* α-LiH2N, +1.5% shear deformation between [001] and [110]: DFT-LDA mean electron mass 0.54 electron masses
* InGaAl3N5 (R3m), +2% biaxial strain in the (0001) plane: DFT (r2SCAN) mean electron mass 0.22 electron masses
* rhombohedral ordered LiTa0.5Nb0.5O3 (R-3), ε_biax = +2% in the (0001) plane: AM05 mean electron mass 0.60 electron masses
* rhombohedral LuGa2AlO6 (R3): DFT (PBEsol) mean electron mass 0.31 electron masses
* trigonal KAg3O2 (P-3m1): revPBE mean electron mass 1.57 electron masses
* trigonal ordered MoS0.25Se1.75 (P3m1), (0001) biaxial strain, ε∥ = +2%, ε⊥ = 0: GFN1-xTB (tight binding) mean electron mass 0.76 electron masses
* MgZrO3 (Pm-3m): TPSS mean electron mass 0.24 electron masses
* orthorhombic LiLaTi2O6 (Pmm2): DFT (r2SCAN) (remark: doubtful) mean electron mass 0.84 electron masses